Formula	Symmetry	System	Functional	Remark	Result
Ga5Al2Sb7	P1	Pb replacing Ga (site 1 of 3), 1 in 10	TM	doubtful: it includes the strain energy of another functional's geometry	substitution energy 1.32 eV
Sc2AgZn	P4/mmm	Ta replacing Sc, 1 in 16	HSEsol	-	density of states within about 0.4 eV of the Fermi level 0.553 states/eV per atom
Ca5Ga2Al	Fmmm	In replacing Ga, 1 in 8	HSE06	-	substitution energy 0.17 eV
zinc-blende InP	-	Sb replacing In, 1 in 16	B1WC	-	calculated gap between filled and empty levels 0.791 eV
Pb4SnSe5	C2/m	-	N12	doubtful: the gap is so narrow that the bands may be inverted	hole mass (harmonic mean over directions) 0.103 m_e
Nb5Ru3	Cmmm	-	PET-OMat-S (machine-learned potential)	-	shear modulus (Hill average) 78.45 GPa; Young's modulus (Hill average) 209.7 GPa; highest zone-centre vibration of the computed cell 242.7 cm⁻¹; Poisson's ratio (Hill average) 0.336; longitudinal speed of sound in a polycrystal 5.748 km/s; transverse speed of sound in a polycrystal 2.854 km/s
ordered WSe0.5Te1.5	Cm	ultrathin sheet, 1 layer	rVV10	doubtful	ionization energy 4.75 eV
(10-10)-oriented Nb2V3Al surface	P63/mmc	12.7 Å film	r2SCAN	-	mean distance to the nearest neighbour 2.527 Å; distance between the film's outermost nuclei 11.53 Å; shortest distance between two atoms 1.841 Å
MgScZr2	Pmm2	-	HSE06	doubtful: it includes the strain energy of another functional's geometry	formation energy 0.04 eV/atom
(001)-oriented CoPd2Ni5 surface	Immm	15.0 Å film	r²SCAN+rVV10	-	density of states within about 0.2 eV of the Fermi level 1.054 states/eV per atom; spin polarisation near the Fermi level -73.18 %; largest spin moment on one atom 1.996 μB
HfNbCoSi2	C2/m	-	PET-OMat-S (machine-learned potential)	-	formation energy -0.76 eV/atom
Be2Ge2P3As	C2	B replacing Be, 1 in 8	r2SCAN	doubtful	substitution energy 1.58 eV
Y2IrNi3As4	P-4m2	-	r2SCAN	-	density of states within about 0.4 eV of the Fermi level 0.475 states/eV per atom
RuAl2	I4/mmm	Ni substituting for Al, 1 in 18	HSE06	-	calculated gap between filled and empty levels 0.000 eV
(010)-oriented La6GeTe5 surface	C2/m	20.2 Å film	r²SCAN+rVV10	-	work function 2.82 eV
ordered In0.75Al0.25As	Amm2	-	r2SCAN	-	lattice constant a 4.242 Å; lattice constant b 8.483 Å; lattice constant c 11.99 Å
Li2TlICl2	I-42m	-	HSE06	-	mean electron effective mass 0.56 m_e
Ba4PbAt4	-	(001) slab, about 11 Å thick (on the ordered crystal's own axes), with I for the outermost At	HSE06	-	electron affinity 2.44 eV
Cs2H4AsPO8	C2	-	r2SCAN	-	formation energy -1.75 eV/atom
MgCo6GaC2	Fm-3m	neutral Ga monovacancy, 40-atom cell, from the pure elements	N12	doubtful: it includes the strain energy of another functional's geometry	formation energy 3.86 eV
thortveitite-type Sc2Ge2O7	C2/m	Sn substituting for Ge, 1 in 6	AM05	doubtful: it includes the strain energy of another functional's geometry	substitution energy 1.13 eV
PdNi5	P-6m2	(11-20) surface, 5.1 Å film	vdW-DF-C09	doubtful: it includes the strain energy of another functional's geometry	surface energy 2.75 J/m2
PdNi2	P-3m1	-	MEAM (force field)	-	volume 12.5 Å³/atom
Hf5S2Se6Te2	P3m1	neutral Se vacancy (site 1 of 6), 45-atom cell	HSE12	-	density of states within about 0.4 eV of the Fermi level 0.224 states/eV per atom